Calculated properties

transition-state theory on HSE06-D3(BJ)//r²SCAN+rVV10 predicts that the reaction N-H* + Hf(OtBu)4 → N-Hf(OtBu)3* + tBuOH (Hf(OtBu)4 = tetrakis(tert-butoxo)hafnium) on β-phase Si3N4(0001) covered by 6.0 OH and 6.0 NH per nm² (supercell area 1.50 nm², p_gas = 10 Pa) (remark: r2SCAN+rVV10 missed its lab check on sticking probabilities; a higher saddle may lie on the way; the slab has a lower form; with estimated vibrations) has a log10 of the rate constant from the adsorbed state in s⁻¹ at 250 °C of -5.1.
transition-state theory on optB88-vdW//r²SCAN+rVV10 predicts that the reaction WCl5 → WCl4* + Cl* at a full inhibitor layer of butanethiol (bound by BuSH → C4H9S* + ½ H2; 5.6 per nm²) on clean TiN (100) facet (supercell area 1.78 nm², p_gas = 10 Pa) (remark: not checked against measurements; from a constrained structure, not a true saddle; the inhibitors move aside, over an unknown barrier; the reference layer relaxed to a lower form; the top may be a constrained point on the way into the layer; with estimated vibrations) has a log10 of the rate constant from the adsorbed state in s⁻¹ at 400 °C of -8.5.
transition-state theory on optB88-vdW//r²SCAN+rVV10 gives the reaction [C5H7O2]* + Ru(cymene)(chd) → [C5H7O2]Ru(cymene)* + chd (Ru(cymene)(chd) = (1,3-cyclohexadiene)(p-cymene)ruthenium) at a full inhibitor layer of acetylacetone (enol) (bound by Hacac → C5H7O2* + ½ H2; 2.5 per nm²) on bare Ru(0001) (1.57 nm² cell, gas at 10 Pa) (remark: not checked against measurements; from a constrained structure, not a true saddle; the products lie above the transition state; with estimated vibrations) a log10 of the rate constant from the adsorbed state in s⁻¹ at 250 °C of -7.7.
transition-state theory on HSE06-D3(BJ)//r²SCAN+rVV10 predicts that the reaction Mo(MeCp)(CO)2(NO) → Mo(MeCp)(CO)(NO)* + CO (Mo(MeCp)(CO)2(NO) = dicarbonyl(methylcyclopentadienyl)(nitrosyl)molybdenum) on a-TiO2 (4.1 OH/nm²) (supercell area 1.46 nm², p_gas = 10 Pa) (remark: r2SCAN+rVV10 missed its lab check on sticking probabilities; one patch of a glass that a learned potential made; with estimated vibrations) has a log10 of the rate constant from the adsorbed state in s⁻¹ at 250 °C of -2.2.
transition-state theory on rev-vdW-DF2//r²SCAN+rVV10 predicts that the reaction [C4H7O]* + Mo(NtBu)2(NMe2)2 → NMe2* + [C4H7O]Mo(NtBu)2(NMe2)* (Mo(NtBu)2(NMe2)2 = bis(tert-butylimido)bis(dimethylamido)molybdenum) at a full inhibitor layer of butanal (bound by butanal → C4H7O* + ½ H2; 4.0 per nm²), less one molecule per cell, on clean tungsten (110) surface (supercell area 1.48 nm², p_gas = 10 Pa) (remark: not checked against measurements; an unconfirmed saddle; its electronic state is in doubt; with estimated vibrations) has a log10 of the rate constant from the adsorbed state in s⁻¹ at 250 °C of -9.7.
transition-state theory on HSE06-D3(BJ)//r²SCAN+rVV10 predicts that the reaction Ru(C6H6)(chd) → Ru(C6H6)* + chd (Ru(C6H6)(chd) = (benzene)(1,3-cyclohexadiene)ruthenium) on amorphous HfO2 with 6.7 OH per nm² (1.19 nm² cell, gas at 10 Pa) (remark: r2SCAN+rVV10 missed its lab check on sticking probabilities; a higher saddle may lie on the way; a lower path may exist; a structure isn't fully relaxed; crowded by its periodic images; one patch of a glass that a learned potential made; the saddle covers only part of the step; the saddle may be that of another motion; with estimated vibrations) has a log10 of the rate constant from the adsorbed state in s⁻¹ at 250 °C of -15.9.
transition-state theory on rev-vdW-DF2//r²SCAN+rVV10 predicts that the reaction HfCl4 → HfCl3* + Cl* (with one of the surface's OH pulled off it and onto the Hf) on model native oxide of Cu: Cu2O(100), bridging OH coverage 5.6 per nm² (supercell area 1.43 nm², p_gas = 10 Pa) (remark: this method missed its lab check on sticking probabilities; a lower path may exist) has a log10 of the rate constant from the adsorbed state in s⁻¹ at 250 °C of 8.1.
transition-state theory on optB88-vdW//r²SCAN+rVV10 predicts that the reaction [C2H3O2]* + MoCl5 → Cl* + [C2H3O2]MoCl4* at a full inhibitor layer of acetic acid (bound by AcOH → C2H3O2* + ½ H2; 6.7 per nm²), less one molecule per cell, on clean copper (111) surface (supercell area 1.48 nm², p_gas = 10 Pa) (remark: not checked against measurements; from a constrained structure, not a true saddle; the adsorbed precursor is ionized, so this holds only at about one per cell; the rate leaves out the wait in a deeper state, so may be far too fast; the top may be a constrained point on the way into the layer; with estimated vibrations) has a log10 of the rate constant from the adsorbed state in s⁻¹ at 400 °C of 7.3.